At the r²SCAN+U level, Mg$_2$In$_2$O$_5$ (#15) (spin polarisation off) shows an atomic volume of 11.4 Å³ per atom. According to r2SCAN, Y6CrGe (C2/m) has an atomic volume of 29.2 Å³ per atom. At the r²SCAN+rVV10 level, BiSbSe$_4$ (#2) shows an atomic volume of 27.6 Å³ per atom. At the r2SCAN level, Pd$_2$PtCuHg$_2$ (#99) shows an atomic volume of 16.1 Å³ per atom. At the r²SCAN+rVV10 level, Y2Cr2S5 (P21/c) shows an atomic volume of 19.9 Å³ per atom. According to r2SCAN, Fe$_4$NiPd$_3$ (#139) has an atomic volume of 13.1 Å³ per atom. According to r2SCAN, V$_5$O$_6$ (#12) has an atomic volume of 10.0 Å³ per atom. At the r2SCAN level, Li$_2$Fe$_3$N$_3$ (#1) shows an atomic volume of 10.0 Å³ per atom. According to r²SCAN+rVV10, MgSbTe$_3$ (#164) (spin polarisation off) has an atomic volume of 31.3 Å³ per atom. At the r²SCAN+rVV10 level, ordered In$_{0.5}$Ga$_{1.5}$Se$_3$ (#36) shows an atomic volume of 25.3 Å³ per atom. According to PBEsol, LaYCo$_2$Ni$_6$B$_2$ (#191) has an atomic volume of 12.2 Å³ per atom. At the HSE06 level, Na8CaIn6TiS16 (P2/m) shows an atomic volume of 21.0 Å³ per atom. At the r2SCAN level, SrCdAlF$_7$ (#62) shows an atomic volume of 12.4 Å³ per atom. According to r²SCAN+rVV10, NbP2Se7 (F222) has an atomic volume of 26.7 Å³ per atom. At the r²SCAN+rVV10 level, YBiFeMoO$_7$ (#9) shows an atomic volume of 12.5 Å³ per atom. At the r2SCAN level, Nb$_4$ReZnSi$_9$ (#5) shows an atomic volume of 14.3 Å³ per atom. At the r²SCAN+rVV10 level, Ta$_3$Ir$_3$Bi$_2$ (#14) shows an atomic volume of 20.5 Å³ per atom. At the r2SCAN level, Be$_4$SiN$_4$ (#215) shows an atomic volume of 7.3 Å³ per atom. According to PBEsol, CrRu (#51) has an atomic volume of 12.4 Å³ per atom. According to r²SCAN+U, NiGeRuO$_5$ (#2) has an atomic volume of 10.2 Å³ per atom. At the r2SCAN level, Sc$_2$Fe$_3$Rh (#166) shows an atomic volume of 15.3 Å³ per atom. At the r2SCAN level, VMnC (#31) shows an atomic volume of 10.7 Å³ per atom. At the r2SCAN level, Zr$_3$Co$_3$GaGe$_2$ (#189) shows an atomic volume of 15.8 Å³ per atom. At the r2SCAN level, Ta4Nb2MnFe6H3 (R32) shows an atomic volume of 12.4 Å³ per atom.